Computed values

(10-10) wurtzite zinc sulfide surface (No. 186), 9.8 Å film by DFT (PBE) (remark: doubtful: it includes the strain energy of another functional's geometry) → surface formation energy 0.38 J/m2
(100) AuIn4 surface (No. 12), 6.1 Å film by DFT (PBEsol) → surface formation energy 0.52 J/m2
Sc3CoC4 (Immm), (100) surface, 6.8 Å film by DFT (LDA) → surface formation energy 2.52 J/m2
hawleyite (cadmium sulfide), (110)-oriented surface, 12.6 Å film by DFT (PBE) → surface formation energy 0.35 J/m2
(11-20) ordered Ga0.5Al0.5P surface (No. 156), 9.6 Å film by PBE+D3(BJ) → surface formation energy 1.00 J/m2
(010) YCN surface (No. 12), 3.7 Å film by SevenNet-l3i5 (machine-learned potential) → surface formation energy 0.68 J/m2
(10-10) Ti2AlC MAX phase surface, 8.0 Å film by DFT (PBE) → surface formation energy 2.52 J/m2
(11-20) Si2CGe surface (No. 160), 7.0 Å film by DFT (PBEsol) → surface formation energy 1.21 J/m2